Computed values

With DFT-r2SCAN, we obtain for interstitial O in amorphous In-Ga-O with an In/Ga atomic ratio of 1/1 (at a site where it rests at charge 0 as a peroxide ion, with O bonded to Ga at 1.97 Å, In at 2.23 Å, In at 2.53 Å, and O bonded to Ga at 1.85 Å, In at 2.34 Å) (remark: a learned potential made the glass; not checked against measurements, and a related check on crystals missed; one site in one model) a transition level above valence band (0/-2) of 0.48 eV. Calculations on an O atom (bonded to 4 In; 3.45 Å from the defect) at interstitial H (charge +1; as a hydroxyl; nearest metals Zn at 2.6 Å, Ga at 2.7 Å, Zn at 2.8 Å, Zn at 2.8 Å and In at 2.9 Å) in amorphous In-Ga-Zn oxide (In:Ga:Zn = 5:1:6) with LAK on r2SCAN geometries (remark: such values missed their lab check; a learned potential made the glass) yield a quadrupole coupling C_Q of ¹⁷O of -1.38 MHz. Calculations on an adatom of Cl on free-standing monolayer 1T-ZrSe2 with dielectric-dependent range-separated hybrid r2SCAN yield a most stable charge with Fermi level in mid gap of -1 e, a highest stable charge of 1 e and a lowest stable charge of -1 e. With PBE0-D3(BJ), we obtain for the gas-phase reaction InCl2(NiPr2) → InHCl2 + iPrN=CMe2 (remark: not checked against measurements) a reaction enthalpy at 298 K of 79.6 kJ/mol and a reaction entropy at 298 K and 1 bar of 186 J/(mol K).